Simulation summary

[r2SCAN ΔSCF on r2SCAN+rVV10 geometries] amorphous HfO2 with 6.7 OH per nm², surface Hf atom (bonded to 6 O, and to N of the adsorbate; 3.2 Å below the adsorbate-free surface's top heavy atom) beside intact adsorbed HNEt2, coverage 0.84 per nm² (remark: its lab check passed, but had no case like this; one small patch, and a learned potential made the glass; less sure for a transition metal in a compound): Hf 4f7/2 binding energy shift relative to the substrate peak = 0.21 eV, ΔBE_initial(Hf 4f7/2) vs. substrate peak = 0.16 eV, final-state contribution to the Hf 4f7/2 core-level shift relative to the substrate peak = 0.05 eV
[harmonic transition-state theory on r2SCAN+rVV10//rev-vdW-DF2] reaction Ir(EtCp)(cod)* → Ir(cod)* + (EtCp)* on Ir(111) precovered with 5.6 CO per nm², 1.61 nm² cell, cod: 1,5-cyclooctadiene (remark: the same calculation in rev-vdW-DF2 missed its lab check on clean surfaces' barriers; the barrier may be too high, as the path starts above the reactants' lowest state; DFT didn't follow the whole path; may be too fast, as any rise to the separated fragments isn't counted): decadic logarithm of the forward rate coefficient in s⁻¹ at 200 °C = -0.4, decadic logarithm of the forward rate coefficient in s⁻¹ at 300 °C = 1.8, decadic logarithm of the forward rate coefficient in s⁻¹ at 400 °C = 3.4